We ran MS2 on Y₂GaInN₄ (I-4m2, No. 119) (on the lattice of Y2ScInN4) and found that its calculated minimum direct band gap is 1.175 eV.

When RbAgI2 (P-3m1) is calculated with rSCAN, the calculated minimum direct band gap is 2.765 eV.